formula & space group & case & theory & remark & result \\
\hline
monoclinic hafnium(IV) oxide & P2$_1$/c, #14 & Si atom occupying a Hf lattice site, net spin 0 μB at charge 0 and 1 μB at charge -1, in a metastable form at charge 0 & HSE06 & such energies were too low in their lab check & Franck-Condon photoionization energy for electron release from charge -1 3.13 eV \\
α-quartz silicon(IV) oxide & - & Ir atom occupying a Si lattice site, net spin 2 μB at charge -1 and 1 μB at charge -2 & r2SCAN & such energies were too low in their lab check & Franck-Condon photoionization energy for electron release from charge -2 2.03 eV; vertical luminescence energy for valence-band hole capture, initial defect charge -2 4.58 eV \\